BaNi<sub>2</sub>Ge<sub>2</sub> in I4/mmm by r2SCAN+rVV10 => magnetic moment 0.00 Bohr magnetons per atom
TlSbO<sub>3</sub> in P-31c by DD-r2SCANH with spin-orbit coupling => calculated band-gap energy 4.00 eV
Zn<sub>2</sub>(BO<sub>3</sub>)(OH) in P2<sub>1</sub> by at 0 K, r2SCAN => maximum r<sub>ij</sub>^S 1.62 pm/V, largest clamped electro-optic figure of merit n³r/ε with ε along the field 1.37 pm/V, constant-strain EO figure of merit n³r in the most favorable direction 7.8 pm/V
MgMnBr<sub>4</sub> in R-3m by r2SCAN+U+rVV10 (remark: the magnetic order is undecided) => max. atomic moment 4.56 μ_B, μ<sub>0M</sub> 0.36 T, energy by which FM order is favored over the best competing order 0.0 meV per magnetic atom
Nb<sub>3</sub>Re in Fm-3m by DFT-PBEsol => density 11.67 g/cc, N(E<sub>F</sub>) 0.62 per eV per atom
NaCdAs in Pca2<sub>1</sub> by DFT-HSE06 => calculated band-gap energy 0.86 eV
BaMn<sub>2</sub>P<sub>2</sub> in I4/mmm by DFT-r2SCAN => largest principal effective mass of holes 1.56 m_0, vertical energy spacing from the valence band edge to the next band below 0.22 eV, smallest splitting between the lowest and next conduction bands near the conduction band minimum 0.18 eV, smallest separation ΔE<sub>min</sub> to the next band for near-edge hole states 0.03 eV
Y2ZrMoO8 in P4/nbm by DFT-r2SCAN => average electron effective mass 3.56 m_0
RuZn<sub>3</sub> in P6<sub>3</sub>/mmc by DFT-PBEsol => ω<sub>ln</sub> 12.1 meV, clean-limit London penetration depth 49 nm, clean-limit coherence length 3700 nm, electron–phonon coupling constant times mean square phonon energy 81 meV²
CsNbCl6 in R-3 by r2SCAN+rVV10 => enthalpy of formation -1.85 eV atom⁻¹
BaSb<sub>2</sub>O<sub>4</sub> in C2/m by r2SCAN, averaged at 300 K => mean hole effective mass m<sub>h</sub>* 1.61 m_0
LaSiAsO6 in P312 by DFT-HSE06 => calculated band-gap energy 6.18 eV
Rb<sub>2</sub>Li<sub>4</sub>Zn<sub>2</sub>Te<sub>7</sub> in C2/m by r2SCAN+rVV10 => density 4.51 g/cc, atomization energy per atom 2.79 eV atom⁻¹
NaPt<sub>2</sub>Al in I4/mmm by DFT-r2SCAN => enthalpy of formation -0.58 eV atom⁻¹
Li<sub>2</sub>CaSiO<sub>4</sub> in I-42m by DFT-PBEsol => maximum thickness-shear mode (TSM) coupling k² 15.3 %, max. clamped-film piezoelectric constant e31,f 1.52 C/m², (e<sub>31</sub>,f²/ε)_max 19.7 GPa
Ta<sub>2</sub>BP in P6<sub>3</sub>/mmc by a learned potential, on a structure that the potential relaxed and DFT didn't => volume after relaxation with a machine-learning interatomic potential instead of DFT 13.83 Å^3/atom, ΔE<sub>f</sub> with both energy and relaxation from an ML potential instead of DFT -0.912 eV atom⁻¹, MLP-predicted formation energy with respect to competing phases for a structure relaxed by the MLP only, without DFT 41 meV per atom